Computed values

[DFT-PBEsol] Sr2Al3Sn [R-3m], Si substituting for Al, 1 in 12: density of states within about 0.4 eV of the Fermi level = 0.416 states/eV per atom
[optB88-vdW] TiMoPd6 [Pmm2], V_Pd[0] center (site 3 of 4), 32 atoms per supercell: density of states within about 0.4 eV of the Fermi level = 0.706 states/eV per atom
[DFT-r2SCAN] Ti6TaCo5 [Immm], (001) surface, 6.3 Å film (remark: doubtful): work function = 4.1 eV
[N12] Ti2Sn [I4/mmm], O_i[0] center, 27 atoms per supercell: density of states within about 0.4 eV of the Fermi level = 0.979 states/eV per atom
[DFT-PBEsol] LiYbCu2P2 [P-3m1], V_Yb[0] center, 24-atom simulation cell, with respect to the elemental phases: defect formation energy = 4.5 eV
[HSE06+D3] NbS2Br2 [C2/m], free-standing 2D crystal, layer number N = 1: cleavage energy = 0.2 J/m²
[DFT-r2SCAN] Ca2PtAu [P4/mmm], (110) surface plane, film 12.4 angstroms in thickness: work function = 2.9 eV
[DFT (LDA)] Zr3Cr8Al [P3m1], V_Zr[0] center (next to 12 Cr and 4 Zr), 36-atom simulation cell, with respect to the elemental phases (remark: doubtful: it includes the strain energy of another functional's geometry): defect formation energy = 4.9 eV
[DFT-HSE06] Ga3FeN4 [P-43m] (remark: not the ground state): net moment = 0.6 μB per atom
[DFT-HSE06] In3Ga2P2Sb3 [C2], Zn_Ga center, 1 out of 6: substitution energy = 0.9 eV
[MACE-MPA-0 (machine-learned potential)] CaMgTi2O6 [Pmn21] (remark: doubtful: the cell and its end members may not have kept one structure): energy of mixing from CaTiO3 and MgTiO3 in the Pnma structure = 20.57 meV/atom
[r2SCAN+SOC] CsCaSbCl6 [P312], (11-20) surface plane, film 3.5 angstroms in thickness (remark: doubtful: it includes the strain energy of another functional's geometry): surface energy = 0.2 J/m²
[DFT-r2SCAN] IrB2 (iridium diboride) [Pmmn]: density of states within about 0.2 eV of the Fermi level = 0.260 states/eV per atom
[mBEEF] CaYAgS3 [P21/m], (100) surface plane, film 21.9 angstroms in thickness: electron affinity = 4.6 eV
[AM05] PtAu2Zn [P4/mmm], Ni_Au center, 1 out of 16: density of states within about 0.4 eV of the Fermi level = 0.262 states/eV per atom
[GAM] Sr3VN3 [Cmcm], v_V[0] center, 28-atom simulation cell, with respect to the elemental phases (remark: doubtful: it includes the strain energy of another functional's geometry): defect formation energy = 5.7 eV